First-principles data

NH3-assisted hydrolysis of the Si–C bond in Si(OSiH3)2(OH)-CH3 (a low-k organosilicate cluster model) in aqueous solution, 3 further explicit waters, etchant at 1 mol/L, associative path by ωB97M-V/C-PCM//B3LYP-D4 (remark: this method missed its lab check) => Gibbs energy of activation at 25 °C taken as the largest increase from the reactants or any preceding minimum 167.7 kJ/mol, log10 of the Eyring rate constant per bond (s⁻¹) at 25 °C and 1 M etchant -16.6
amorphous In2O3, O atom (neighbours In at 2.10 Å (which has 5 O), In at 2.10 Å (4 O), In at 2.26 Å (5 O), In at 2.34 Å (5 O); 2.89 Å from the defect) at an O vacancy holding one H (charge 0; as H on metal; the missing O was bonded to 4 In; nearest metals In at 2.4 Å, In at 2.5 Å, In at 2.5 Å, In at 2.5 Å and In at 2.6 Å) by LAK on r2SCAN geometries (remark: not checked against measurements; a learned potential made the glass; it may ionize in a larger cell; this form is never the stable one in HSE06) => ¹⁷O a_iso -52.9 MHz, ¹⁷O hyperfine tensor eigenvalue closest to zero -44.1 MHz, oxygen-17 principal hyperfine parameter A of intermediate magnitude -44.4 MHz, principal ¹⁷O hyperfine coupling constant of largest magnitude -70.2 MHz
Ir(111) (clean), band of the Ge-H stretch of GeH3 bonded to Ir (2 modes per cell) at the reacting site after the step GeH4 → GeH3* + H*, 1.0 nm² cell by rev-vdW-DF2 (remark: not checked against measurements; the product may have lower forms) => out-of-plane IR intensity per cell 23 km/mol
wurtzite gallium nitride, (B_{Ga}–Li_{i}) defect complex, charge +1, Cs symmetry, local vibrational mode: the 4th highest of 9, mostly of atoms other than the defect's Li and B, in a phonon gap by r²SCAN (remark: its lab check passed, but had no case like this) => ¹¹B→¹⁰B isotope shift of the harmonic frequency for the defect's B atom 1.5 cm^-1
amorphous ternary oxide containing indium and zinc in a mole ratio of 1 to 1, O atom (of a hydroxyl; neighbours In at 2.07 Å (which has 5 O), In at 2.30 Å (6 O), In at 2.47 Å (6 O); H at 1.010 Å; 1.01 Å from the defect) at interstitial H (charge +1; as a hydroxyl; nearest metals In at 2.6 Å, Zn at 2.6 Å, In at 2.6 Å, In at 2.7 Å and In at 3.2 Å), 1 eV broadening, energy scale calibrated to ZnO's measured peak by r2SCAN with half a core hole (remark: such values missed their lab check; a learned potential made the glass) => oxygen K-edge photoabsorption onset (defined by σ reaching 0.25 Mb) 532.27 eV, intensity-weighted mean energy of the O K-edge absorption (528–548 eV) 540.11 eV, O K-edge NEXAFS peak position (1st of 2) 535.4 eV, O K-edge photoabsorption peak location (no. 2 of 2) 541.9 eV
α-aluminum oxide, (Ca_{Al}–V_{O}) defect complex, in its lowest form at each charge by HSE06 (remark: the supercell may bias an open shell's anisotropy; not checked against measurements) => thermodynamic transition level ε(0/-1) relative to the valence band maximum at a hydrostatic volumetric strain of -1.5% 4.968 eV, thermodynamic transition level ε(0/-1) relative to the valence band maximum at a hydrostatic volumetric strain of +1.5% 4.931 eV, (0/-1) charge transition level above the VBM at -2% biaxial strain in the (001) plane 4.954 eV, (0/-1) charge transition level above the VBM at +2% biaxial strain in the (001) plane 4.752 eV, thermodynamic transition level (0/-1) relative to the valence band maximum, uniaxial stress along [100] giving -1% strain, energetically preferred orientation 4.969 eV, thermodynamic transition level (0/-1) relative to the valence band maximum, uniaxial stress along [100] giving +1% strain, energetically preferred orientation 4.930 eV
ordered Mg0.5Zn0.5O (space group No. 26), N_{O}, an ordered alloy, on the 2a site with 2 Mg + 2 Zn neighbours at a mean 1.98 Å by r²SCAN (remark: the spin is unsure) => number of unpaired electrons in the +3 charge state 2, number of unpaired electrons in the +1 charge state 2, number of unpaired electrons in the 0 charge state 1, number of unpaired electrons in the -1 charge state 0.0, local magnetic moment on the N atom in charge state +3, within its PAW sphere 0.78 μB, local magnetic moment on the N atom in charge state +1, within its PAW sphere 0.82 μB
amorphous Ga2O3, O atom (neighbours Ga at 1.86 Å (which has 4 O), Ga at 1.87 Å (4 O), Ga at 1.92 Å (4 O); 2.07 Å from the defect) at an O vacancy (charge +2; the missing O was bonded to 3 Ga; nearest metals Ga at 2.1 Å, Ga at 2.2 Å, Ga at 3.0 Å, Ga at 3.1 Å and Ga at 3.3 Å) by LAK ΔSCF on r2SCAN geometries (remark: not checked against measurements; a learned potential made the glass; without the cell's charged background, about 0.2 eV higher per unit of positive charge) => core-electron binding energy shift ΔCEBE of O 1s from the O mean in the defect-free film 1.15 eV
dissociation of adsorbed Ru(CO)5 into adsorbed Ru(CO)4 and CO on the Al-terminated RuAl(100) surface precovered with 14.9 aluminum atoms per nm², 1.61 nm² cell by harmonic transition-state theory on rev-vdW-DF2 (remark: this method missed its lab check on clean surfaces' barriers; the surface itself rearranges; the layer is metastable; may be too fast, as any rise to the separated fragments isn't counted; further bonds break past the saddle) => log10 of the reactive sticking coefficient at 300 °C 0.0
copper (space group No. 225), cleavage along a (100) plane doped with Mn at Cu sites, 3.92 Mn per nm² or 1 per 4 primitive cells of the plane, neutral cell, cut between atomic planes 1.79 Å apart by r2SCAN+rVV10 on r2SCAN geometries (remark: the same calculation in r2SCAN missed its lab check) => relaxed ΔW_sep per Mn atom (bulk-to-surface E_seg, negative if embrittling) -0.17 eV, change in relaxed work of separation ΔW_sep/W_sep,0 relative to the pure crystal -2.6 %
polar orthorhombic (Pca21) Hf0.5Zr0.5O2 with Ba on 3.12% of the cation sites and compensating vacancies on 1.56% of the O sites, clamped to the polar phase's (001) plane at +2% biaxial strain, in its own lowest orientation, one quasi-random Zr16Hf15BaO63 cell by LDA (remark: not checked against measurements) => shortest lattice parameter of the pseudocubic cell 4.938 Å, intermediate axis length of the pseudocubic unit cell 5.099 Å, max(apc, bpc, cpc) 5.321 Å
cubic yttria, (Ge_{Y}–V_{Y}) defect complex, charge -1, spin 1/2, on the Y site with 6 O at a mean 2.28 Å and the Y site with 6 O at a mean 2.28 Å, about C1 symmetry, nucleus: Y with 6 O at 2.20 to 2.49 Å, 2.21 Å from the atom with the most spin by HSE06 (remark: this charge is never the stable one; the isotropic part lacks core polarization) => ⁸⁹Y HFC principal value (smallest in magnitude) 8.44 MHz, intermediate-magnitude principal component of A(⁸⁹Y) 8.70 MHz, yttrium-89 principal hyperfine coupling of greatest magnitude 8.81 MHz
HfZrO4 (space group Pc), La on Zr's site next to Ta on Hf's site, polar orthorhombic phase, Hf and Zr in alternate (001) planes, charge -1, spin 1/2, about C1 symmetry, nucleus: Hf with 7 O at 2.05 to 2.26 Å, 3.83 Å from the atom with the most spin by DD-PBE0 on HSE06 geometries (remark: hardly checked against measurements for such a metal; the isotropic part lacks core polarization) => isotropic hyperfine coupling constant of ¹⁷⁷Hf 3.67 MHz, ¹⁷⁷Hf anisotropic hyperfine parameter b (A∥ = a + 2b) 0.43 MHz
rock salt magnesium oxide, Ag_{Mg}, net spin 1 μB at charge 0 and 0 μB at charge -1 by DD-r2SCAN (remark: such values missed their lab check) => reorganization energy in charge state 0, from the optimized geometry of charge state -1 1.33 eV, dimensionless Huang–Rhys coupling constant S for the defect relaxing in charge state 0 from its charge -1 geometry 20, effective phonon energy ħΩ in charge state 0, along the 0/-1 configuration coordinate 61 meV, reorganization energy in charge state -1, from the optimized geometry of charge state 0 1.45 eV, dimensionless Huang–Rhys coupling constant S for the defect relaxing in charge state -1 from its charge 0 geometry 21, effective phonon energy ħΩ in charge state -1, along the 0/-1 configuration coordinate 62 meV
reaction AlH3(N(CH3)3)* → AlH2(N(CH3)3)* + H* on Al/Rh-terminated RhAl(110) precovered with 15.8 Al per nm², 1.01 nm² cell by rev-vdW-DF2 (remark: this method missed its lab check on clean surfaces' barriers; the barrier may be too high, as the path starts above the reactants' lowest state; the surface itself rearranges) => transition-state energy relative to the gas-phase reactant -0.69 eV, transition-state energy relative to that on the clean surface, both referenced to the gas phase 2.42 eV
gas-phase addition MoO2(acac)2 + BH3 → MoH(O)(BH2O)(acac)2, acac: acetylacetonate by ωB97X-D3(BJ) => change in entropy from reactants to products at 298 K and 1 bar -145.7 J/(mol K), ZPE contribution to the enthalpy of reaction 13.7 kJ/mol